| Formula | System | Method | Remark | log10(net TOF / s⁻¹) at 150 °C, without competing reactions | log10(net TOF / s⁻¹) at 250 °C, without competing reactions | log10(net TOF / s⁻¹) at 350 °C, without competing reactions |
|---|---|---|---|---|---|---|
| amorphous SiO2 with 4.1 OH per nm² | reaction O-[C3H9Si]* + AlH3(NMe3) → O-AlH2(NMe3)* + [C3H9Si]H (AlH3(NMe3) = trihydrido(trimethylamine)aluminium) at a full inhibitor layer of (dimethylamino)trimethylsilane (bound by SiMe3(NMe2) + H* → SiC3H9* + C2H7N; 2.8 per nm²), less one molecule per cell,, 1.45 nm² cell, gas at 10 Pa | transition-state theory on HSE06-D3(BJ)//r²SCAN+rVV10 | not checked against measurements; from a constrained structure, not a true saddle; one patch of a glass that a learned potential made; the slab has a lower form; with estimated vibrations | -6.2 | -5.2 | -4.5 |
| clean (100)-oriented TiN surface | reaction [C6H6N]* + InCp → C5H5* + [C6H6N]In (InCp = (cyclopentadienyl)indium) at a full inhibitor layer of aniline (bound by aniline → C6H6N* + ½ H2; 4.5 per nm²), 10 Pa gas pressure, 1.78 nm² cell | transition-state theory on r²SCAN+rVV10 | not checked against measurements; from a constrained structure, not a true saddle; its electronic state is in doubt; the final products' energy is unknown; with estimated vibrations | -44.4 | -35.9 | -30.0 |
| amorphous HfO2 with 6.7 OH per nm² | reaction O-[C3H9Si]* + ZrCl4 → O-ZrCl3* + [C3H9Si]Cl at a full inhibitor layer of (dimethylamino)trimethylsilane (bound by SiMe3(NMe2) + H* → SiC3H9* + C2H7N; 2.5 per nm²), less one molecule per cell,, 1.19 nm² cell, gas at 10 Pa | transition-state theory on optB88-vdW//r²SCAN+rVV10 | not checked against measurements; one patch of a glass that a learned potential made; with estimated vibrations | -12.8 | -7.9 | -4.5 |
| bare (111) face of copper | reaction Hf(NMe2)4 → C8H23HfN4* + H* (by C-H scission; Hf(NMe2)4 = tetrakis(dimethylamido)hafnium) at a full inhibitor layer of butanoic acid (bound by nPrCOOH → C4H7O2* + ½ H2; 6.1 per nm²), less one molecule per cell,, 10 Pa gas pressure, 1.48 nm² cell | transition-state theory on optB88-vdW//r²SCAN+rVV10 | not checked against measurements; a product has no bond to the surface, and might desorb; an unconfirmed saddle; assumes that the H is carried off; the inhibitors move aside, over an unknown barrier; with estimated vibrations | -24.8 | -21.1 | -18.6 |